Simulation summary

At the ωB97M-V//ωB97X-D3(BJ) level, the gas-phase dissociative electron attachment e⁻ + FeCpCl → FeCl⁻ + Cp (remark: not checked against measurements) shows a thermodynamic threshold (T = 0 K) of 2.16 eV.
According to B2GP-PLYP-D3(BJ)//ωB97X-D3(BJ), the gas-phase dissociative electron attachment e⁻ + Se(OH)(OMe) → Se(OH) + OCH3⁻ (remark: not checked against measurements) has a thermodynamic threshold (T = 0 K) of 0.91 eV.
At the CCSD(T)//ωB97X-D3(BJ) level, the gas-phase electron-impact dissociative ionization e + SiCl₂(SH) → SiCl₂⁺ + SH + 2e (remark: not checked against measurements) shows a thermodynamic threshold (T = 0 K) of 11.58 eV.
At the r2SCAN-D4//ωB97X-D3(BJ) level, the gas-phase dissociative ionization e⁻ + BH2(tBu) → BH2⁺ + tBu + 2 e⁻ (remark: not checked against measurements) shows a thermodynamic threshold (T = 0 K) of 12.23 eV.
At the ωB97M-V//ωB97X-D3(BJ) level, ion-pair production in the gas phase (e + TiCl₂Br₂ → TiCl₂Br⁺ + Br⁻ + e) (remark: not checked against measurements) shows a thermodynamic threshold (T = 0 K) of 8.71 eV.
According to PBE0-D3(BJ)//ωB97X-D3(BJ), the gas-phase dissociative ionization e⁻ + Te(tBu)F → TeF⁺ + tBu + 2 e⁻ (remark: not checked against measurements) has a thermodynamic threshold (T = 0 K) of 11.19 eV.
According to CCSD(T)//ωB97X-D3(BJ), the gas-phase electron-impact dissociative ionization e + W(CO)₂(N₂) → W(CO)(N₂)⁺ + CO + 2e (remark: not checked against measurements; a large triples correction) has a thermodynamic threshold (T = 0 K) of 9.16 eV.
According to ωB97M-V//ωB97X-D3(BJ), electron-impact dissociative attachment of WF₄Cl gas forming WF₄ and Cl⁻ (remark: not checked against measurements) has a thermodynamic threshold (T = 0 K) of -0.42 eV.
At the B2GP-PLYP-D3(BJ)//ωB97X-D3(BJ) level, the gas-phase dissociative ionization e⁻ + GeMeI → GeMe⁺ + I + 2 e⁻ (remark: not checked against measurements) shows a thermodynamic threshold (T = 0 K) of 9.88 eV.
At the CCSD(T)//ωB97X-D3(BJ) level, ion-pair production in the gas phase (e + ZrHF → ZrF⁺ + H⁻ + e) (remark: not checked against measurements) shows a thermodynamic threshold (T = 0 K) of 8.97 eV.
At the ωB97M-V//ωB97X-D3(BJ) level, the gas-phase ion-pair formation e⁻ + La(OMe)2 → La(OMe)⁺ + OCH3⁻ + e⁻ (remark: not checked against measurements) shows a thermodynamic threshold (T = 0 K) of 8.35 eV.
At the B2GP-PLYP-D3(BJ)//ωB97X-D3(BJ) level, the gas-phase dissociative electron attachment e⁻ + Sb(OEt)2 → Sb(OEt) + OEt⁻ (remark: not checked against measurements) shows a thermodynamic threshold (T = 0 K) of 1.26 eV.
At the r2SCAN-D4//ωB97X-D3(BJ) level, Cl⁺ fragment ion production via e⁻ + TaCl₄ → TaCl₃ + Cl⁺ + 2e⁻ in the gas phase (remark: not checked against measurements; a ground state's spin is unsure) shows a thermodynamic threshold (T = 0 K) of 17.47 eV.
At the CCSD(T)//ωB97X-D3(BJ) level, F-atom loss on electron ionization of gaseous ZnFBr (products: ZnBr⁺ + F + 2 e⁻) (remark: not checked against measurements) shows a thermodynamic threshold (T = 0 K) of 13.89 eV.
According to ωB97M-V//ωB97X-D3(BJ), the gas-phase ion-pair formation e⁻ + Hf(OMe)4(OH2) → Hf(OMe)3(OH2)⁺ + OCH3⁻ + e⁻ (remark: not checked against measurements) has a thermodynamic threshold (T = 0 K) of 8.08 eV.
According to r2SCAN-D4//ωB97X-D3(BJ), ion-pair production in the gas phase (e + AlCl(NH₃) → Al(NH₃)⁺ + Cl⁻ + e) (remark: not checked against measurements) has a thermodynamic threshold (T = 0 K) of 6.65 eV.